Calculated properties

We ran RPBE//rev-vdW-DF2 on the reaction AlH(acac)* → AlH* + acac* on Co(0001) (acac: acetylacetonate) (remark: this method puts whole depositions too far uphill) and found that its reaction energy at infinite separation of the adsorbed species is 2.30 eV. We ran rev-vdW-DF2 on the loss of one Cl atom from adsorbed AlClI to the Al/Co-terminated CoAl(110) surface, leaving AlI* and Cl* (remark: this method puts whole depositions too far uphill; a bond is so stretched that an adsorbate may be little more than its pieces) and found that its reaction energy at infinite separation of the adsorbed species is 0.50 eV. We ran r²SCAN+rVV10//rev-vdW-DF2 on CNH(a) → NH(a) + C(a), HfN(100), Hf/N termination (remark: not checked against measurements; the program warned about an electronic state) and found that its reaction energy at infinite separation of the adsorbed species is 0.41 eV. We ran r²SCAN+rVV10//rev-vdW-DF2 on c-[C(CHCH3)CHCHCHCH]* + O* → c-[C(CHCH2)CHCHCHCH]* + OH* on Ru(0001) (remark: not checked against measurements) and found that its reaction energy at infinite separation of the adsorbed species is 0.29 eV. We ran optB88-vdW//rev-vdW-DF2 on the loss of one O atom from adsorbed WOI to the W(110) surface, leaving WI* and O* (remark: this method puts whole depositions too far uphill; a pose with a barely broken bond is lower) and found that its reaction energy at infinite separation of the adsorbed species is 0.25 eV. When the loss of one H atom from adsorbed CH3CHCHC to the Co/Si-terminated CoSi(100) surface, leaving CH2CHCHC* and H* is calculated with RPBE//rev-vdW-DF2 (remark: not checked against measurements), the reaction energy at infinite separation of the adsorbed species is 0.56 eV. We ran rev-vdW-DF2 on the reaction OH* → H* + O* on Al-terminated γ-TiAl(110) (remark: not checked against measurements) and found that its reaction energy at infinite separation of the adsorbed species is -1.37 eV. We ran r²SCAN+rVV10//rev-vdW-DF2 on the reaction Rh(CH2CHCHCH2)(Cp)* + O* → Rh(cyclo[CCHCHCHCH])(CH2CHCHCH2)* + OH* on Rh(111) (remark: this method puts whole depositions too far uphill; the slab's lower magnetic state isn't used) and found that its reaction energy at infinite separation of the adsorbed species is -0.74 eV.